Simulation summary

[DFT-PBEsol] Hg4SSe3 [P3m1]: enthalpy of formation = -0.2 eV atom⁻¹
[AM05] PtPdNi4 [F-43m]: enthalpy of formation = 0.0 eV atom⁻¹
[RPA@r²SCAN] CsHF [C2/m] (remark: doubtful: it includes the strain energy of another functional's geometry): enthalpy of formation = -1.9 eV atom⁻¹
[DFT-PBEsol] MgBi2HfO6 [R3]: enthalpy of formation = -2.2 eV atom⁻¹
[DFT (LDA)] SrPbSe2 [P4/mmm]: enthalpy of formation = -1.3 eV atom⁻¹
[DFT-r2SCAN] Hf2CSb [P63/mmc]: enthalpy of formation = -0.9 eV atom⁻¹
[WC] Ga7P4N3 [R3m] (remark: doubtful: it includes the strain energy of another functional's geometry): enthalpy of formation = -0.3 eV atom⁻¹
[DFT-HSE06] GeSn3Te3Se [Amm2]: enthalpy of formation = -0.2 eV atom⁻¹
[DFT-r2SCAN] AgIn2AsTe2 [I-4m2]: enthalpy of formation = -0.4 eV atom⁻¹
[DFT-PBEsol] TaNiSi [F-43m]: enthalpy of formation = -0.4 eV atom⁻¹
[DFT-r2SCAN] Hf2TiRh3 [P4/mmm]: enthalpy of formation = -0.8 eV atom⁻¹
[optB88-vdW] Ta2Pb [Cmcm] (remark: doubtful: it includes the strain energy of another functional's geometry): enthalpy of formation = 0.5 eV atom⁻¹
[DFT-PBEsol] MgGeSb2 [I-42d]: enthalpy of formation = 0.0 eV atom⁻¹
[DFT-r2SCAN] Rh5Cu [P4/mmm]: enthalpy of formation = 0.0 eV atom⁻¹
[r²SCAN+D3(BJ)-ATM] KCa2TaO5 [Immm]: enthalpy of formation = -3.1 eV atom⁻¹
[r²SCAN-L] IrPd3Al4 [P4/mmm] (remark: doubtful: it includes the strain energy of another functional's geometry): enthalpy of formation = -0.8 eV atom⁻¹
[vdW-DF-C09] In3GaAl2As6 [P3m1] (remark: doubtful: it includes the strain energy of another functional's geometry): enthalpy of formation = -0.3 eV atom⁻¹
[DFT-PBEsol] CuBiO4 [I-4] (remark: doubtful: two programs disagree under PBEsol): enthalpy of formation = -0.5 eV atom⁻¹
[DFT-PBEsol] Ta3Nb3CN2 [P3m1]: enthalpy of formation = -0.8 eV atom⁻¹
[DFT-r2SCAN] Y2Sc2Se3S [Pm]: enthalpy of formation = -2.0 eV atom⁻¹
[DFT-r2SCAN] GaZn5 [P-3m1]: enthalpy of formation = 0.1 eV atom⁻¹
[SevenNet-0 (machine-learned potential)] K2SO3 (dipotassium sulfite) [P-3m1]: enthalpy of formation = -1.8 eV atom⁻¹; vs experiment: formation enthalpy -1119 kJ/mol
[r²SCAN+rVV10] In4Al3P2Sb5 [R3m]: enthalpy of formation = -0.2 eV atom⁻¹
[DFT-HSE06] SrCuCl4 [I4/mcm] (remark: not the ground state): enthalpy of formation = -1.7 eV atom⁻¹
[DFT-HSE06] InGa3P3Sb [P3m1]: enthalpy of formation = -0.3 eV atom⁻¹
[DFT-r2SCAN] Ga2SeS [P2/m]: enthalpy of formation = -0.7 eV atom⁻¹
[rVV10] Sn3CuO4 [Amm2]: enthalpy of formation = -1.2 eV atom⁻¹
[DFT-PBEsol] InAlSb2 [C222]: enthalpy of formation = 0.0 eV atom⁻¹
[DFT-r2SCAN] Ba2MgSb2 [Cmc21]: enthalpy of formation = -1.2 eV atom⁻¹
[DFT-r2SCAN] Sn2Pb2CGe3 [Pmm2]: enthalpy of formation = 0.5 eV atom⁻¹
[DFT-PBEsol] Al2B [R-3m]: enthalpy of formation = 0.0 eV atom⁻¹
[DFT (LDA)] TaNbAs2 [Pc]: enthalpy of formation = -0.7 eV atom⁻¹